Calculated properties

Crystal & Space group & System & Functional & Remark & Result & experiment \\
\hline
rock-salt ScN & Fm-3m & (001) surface, 13.4 Å film & PBE & - & electronic density of states near the Fermi level (within about 0.2 eV) 0.014 states/eV per atom & - \\
HfMoN2 & P-6m2, #187 & (11-20) slab, film 4.5 angstroms in thickness & PET-OMAD-S (machine-learned potential) & - & γ_surf 1.77 J/m² & - \\
CoCu3 & Pm-3m, #221 & - & PBE & - & formation enthalpy 0.19 eV per atom & - \\
WTaS3Se & Pm, #6 & - & PBE+D3(BJ) & - & average distance between W and its 6 nearest neighbours 2.452 Å & - \\
Ti2NbCN2 & Immm, #71 & (001) slab, film 9.1 angstroms in thickness & PBE & - & electronic density of states near the Fermi level (within about 0.2 eV) 0.453 states/eV per atom & - \\
titanium(IV) oxide(B) & C2/m, #12 & (100) slab, film 17.6 angstroms in thickness & HSE06 & - & conduction band minimum below the vacuum level 4.20 eV & TiO2 (rutile, P42/mnm): electron affinity 4 eV (single crystal, derived from Au barrier height, assuming effective mass 9 m0, Au Schottky barrier) \\
high-temperature clinoenstatite (magnesium metasilicate) & C2/c, #15 & (001) slab, film 9.8 angstroms in thickness & PBEsol & - & γ_surf 1.14 J/m² & - \\
WSSe & C2/m, #12 & 2D sheet, 2 layers thick & rev-vdW-DF2 & - & VBM depth below vacuum 5.28 eV & - \\
In2SeS & Cm, #8 & 2D sheet, layer number N = 1 & PBEsol+D3(BJ) & - & conduction band minimum below the vacuum level 3.58 eV & - \\
SnSiC2 & P-4m2, #115 & nitrogen incorporated on the carbon sublattice, dopant: N, 25% & PBEsol & - & cell parameter a 3.260 Å; lattice parameter c 4.808 Å; average distance from the dopant site to its 4 nearest neighbors 2.050 Å; relative change in volume per atom -0.862 % & - \\
Fe2CoAl & P4/mmm, #123 & (110) slab, film 7.7 angstroms in thickness & PBE & - & total magnetic moment per atom 1.55 μB per atom & - \\
TaNbO5 & Pmn2_1, #31 & (100) slab, film 7.7 angstroms in thickness & CHGNet 0.3.0 (machine-learned potential) & - & γ_surf 0.49 J/m² & - \\
Pd5Cu2 & C2/m, #12 & - & PBE & - & electronic density of states near the Fermi level (within about 0.2 eV) 1.255 states/eV per atom & - \\
KMgNiO6I & P312, #149 & (11-20) slab, film 10.4 angstroms in thickness & PBEsol & - & theoretical VBM–CBM gap 0.45 eV & - \\
α-alane (aluminum trihydride) & - & (11-20) slab, film 11.0 angstroms in thickness & PBE & doubtful: it includes the strain energy of another functional's geometry & γ_surf 0.57 J/m² & - \\
Ru2GeSi & P2_1, #4 & (001) slab, film 4.8 angstroms in thickness & PBEsol & doubtful: it includes the strain energy of another functional's geometry & γ_surf 2.26 J/m² & - \\